RbNaCd$_{3}$O$_{4}$ (No. 8) / DFT-HSE06 / theoretical least direct gap: 1.78 eV
NaLuCl4 (P2/c) / DFT-HSE06 / theoretical least direct gap: 6.52 eV